First-principles data

β-Si3N4(10-10) surface with 4.5 NH2 groups and 4.5 NH groups per nm², etch step (*N)2Si(OH)2 + H2O(g) → (*N)Si(OH)3 + *NH (H2O breaking the Si-N back bond; once the site has reacted with 1 H2O), 1.32 nm² cell by r²SCAN+rVV10 -> Si-O distance at the transition state (a bond that the reaction forms) 1.97 Å, N-H distance at the transition state (a bond that the reaction forms) 1.20 Å, scissile O–H bond length in the transition structure 1.33 Å, scissile Si–N bond length in the transition structure 1.96 Å, lower bound for the imaginary wavenumber at the transition state 821 cm-1